Calculated properties

When YGa3Br6 (R3, no. 146) is calculated with r2SCAN+rVV10, the average volume per atom is 33.3 Å³ per atom.

When LiSbTeO6 (P312) is calculated with hybrid DFT (HSE06), the calculated band-gap energy is 3.98 eV.